First-principles data

| crystal | space group | theory | result |
|---|---|---|---|
| molybdenum ruthenium germanide Mo3RuGe4 | R3 | PET-OMAD-S (machine-learned potential) | GH 97.58 GPa; Young's modulus (Voigt–Reuss–Hill average) 250.3 GPa; highest zone-center phonon frequency of the computed cell 302.0 cm⁻¹; mixing energy relative to RuGe and MoGe in the P213 structure 14.71 meV atom⁻¹; Hill-averaged Poisson ratio 0.283; aggregate compressional wave velocity VP 5.820 km s⁻¹ |
| Co2Pt3 | I4/mmm | MACE-MPA-0 (machine-learned potential) | GH 103.9 GPa; Young's modulus (Voigt–Reuss–Hill average) 273.3 GPa; elastic stiffness c11 428.8 GPa; elastic stiffness c12 130.3 GPa; elastic stiffness c13 190.4 GPa; elastic stiffness c33 341.9 GPa |